DFT results

compound & system & method & remark & lower limit of log10 of the uptake rate on NH-covered TiN over that on HfO2 (250 °C) & upper limit of log10 of the uptake rate on NH-covered TiN over that on HfO2 (250 °C) \\
\hline
TiN(111), with a full layer of NH in the places of the next N versus amorphous HfO2 with 6.7 OH per nm² & initial uptake of MoO2Cl2 after the inhibitor butanethiol (100 Pa; a layer with a one-molecule gap in each cell wherever it stays), precursor partial pressure 10 Pa & transition-state theory on rev-vdW-DF2//r²SCAN+rVV10 (no better than guessing on published processes) & this method missed its lab check on sticking probabilities; first steps on ideal surfaces, not a film's selectivity; one patch of a glass that a learned potential made; the limits are for a further step that takes 1 s or no time; this approach missed its lab check on selectivity & -7.1 & -2.8 \\